DFT results

Formula & Symmetry & Theory & Remark & Result \\
\hline
PbFe₃O₁₃P₃ & P2₁/m, monoclinic & r²SCAN+U & - & main component Vzz of the EFG tensor at Pb 4.38 ×10²¹ V/m²; Pb quadrupolar asymmetry parameter ηQ 0.30 \\
Ga₂(TeO₃)₃·3H₂O & R3c, rhombohedral & r2SCAN & - & in-plane (ab) electron effective mass 2.0 mₑ; electron effective mass along c 2.4 mₑ \\
C₁₆H₈Cl₃Cu₂N₄S₄Se₄ & P1̄, triclinic & r²SCAN+rVV10 & - & mean Cl Bader volume 30.9 Å³ \\
CuMg₄Y₅ & P4/mmm, tetragonal & r2SCAN & - & bare plasma frequency ωpl 3.20 eV; rms Fermi velocity ⟨v_F²⟩^(1/2) 3.71 ×10⁵ m/s; ρ0λ product 19.0 ×10⁻¹⁶ Ω m²; smallest principal plasma frequency 3.19 eV; maximum plasma energy ħω_p 3.20 eV; product of resistivity and electron mean free path along the most favourable axis 18.6 ×10⁻¹⁶ Ω m² \\
NpTl₂I₂Cl₄ & C2/m, monoclinic & r²SCAN+rVV10 & - & average electron effective mass 9.60 mₑ \\
YRhPd2B & P4/mmm & r2SCAN & - & bare plasma frequency ωpl 3.78 eV; rms Fermi velocity ⟨v_F²⟩^(1/2) 3.28 ×10⁵ m/s; ρ0λ product 14.0 ×10⁻¹⁶ Ω m²; smallest principal plasma frequency 3.65 eV; maximum plasma energy ħω_p 4.01 eV; product of resistivity and electron mean free path along the most favourable axis 12.0 ×10⁻¹⁶ Ω m² \\
C20H20N6NiO10 & P-1 & r²SCAN+rVV10 & - & average electron effective mass 9.20 mₑ \\
Ni9Ge2S2 & I-4m2 & r2SCAN & metallic, and in good metals electrons carry most of the heat & electronic thermal conductivity from the Wiedemann–Franz law at room temperature 13 W m-1 K-1; Pugh's ductility index (B/G) 2.51; longitudinal elastic wave velocity (vl) 5.86 km s⁻¹; transverse sound velocity 2.99 km s⁻¹; Debye sound velocity vD 3.35 km s⁻¹; TD 436 K; glass limit of κ_lat 1.3 W m-1 K-1 \\
SnPd₈ & I4/mmm, tetragonal & r2SCAN & - & N(EF) with SOC 0.97 per eV per atom \\
Rb₃FrI₄ & Cmmm, orthorhombic & r²SCAN+rVV10 shifted to the HSE06 gap & - & refractive index in the long-wavelength limit 1.70; high-frequency dielectric constant 2.91; n(589 nm) 1.74; birefringence Δn at long wavelengths 0.002; birefringence (λ = 589 nm) 0.002; Abbe number 27 \\
NbAs & Cmcm, orthorhombic & r2SCAN & - & partial DOS of Nb 4d states at EF per eV and Nb atom 0.68; partial DOS of As 4s states at EF per eV and As atom 0.013; partial DOS of As 4p states at EF per eV and As atom 0.096 \\
Rb2Mn3S4 & Ibam & r²SCAN+rVV10 & - & second-order elastic constant C44 19.3 GPa; second-order elastic constant C55 15.5 GPa; second-order elastic constant C66 22.7 GPa \\
PtHf₂ & Fd3̄m, cubic & r2SCAN & - & second-order elastic constant C11 265 GPa; second-order elastic constant C12 109 GPa; second-order elastic constant C44 69.7 GPa \\
MnYCsTe₃ & Cmcm, orthorhombic & r²SCAN+rVV10 shifted to the HSE06 gap & - & refractive index in the long-wavelength limit 2.49; high-frequency dielectric constant 6.21; n(589 nm) 2.81; birefringence Δn at long wavelengths 0.212; birefringence (λ = 589 nm) 0.411; lowest photon energy with direct absorption coefficient α_dir ≥ 1 μm⁻¹ 2.44 eV \\
Ti₃B₄ & Immm, orthorhombic & r2SCAN & - & bare plasma frequency ωpl 4.04 eV; rms Fermi velocity ⟨v_F²⟩^(1/2) 4.50 ×10⁵ m/s; ρ0λ product 14.2 ×10⁻¹⁶ Ω m²; smallest principal plasma frequency 3.21 eV; maximum plasma energy ħω_p 5.18 eV; product of resistivity and electron mean free path along the most favourable axis 8.61 ×10⁻¹⁶ Ω m² \\
C₇H₁₀Al₃FNO₁₂P₃ & P1̄, triclinic & r²SCAN+rVV10 & - & E_hull 82 meV per atom; cohesive energy Ec 5.30 eV atom⁻¹; crystallographic density Dx 2.13 g/cm^3 \\